formula & symmetry & method & atomic volume [A^3/atom] \\
\hline
CaCdZn$_{6}$S$_{8}$ & P$\bar{4}$2m & PBE+D3(BJ) & 21.7 \\